ilmenite-type NiMnO3 was studied in r2SCAN+U, where its rigidity modulus equals 109 GPa and its Young's modulus E equals 277 GPa.
Within r2SCAN+rVV10, rhombohedral ordered Cd0.8Zn0.2Te (R3m, No. 160) is found to have a rigidity modulus of 15 GPa and a Young's modulus E of 40 GPa.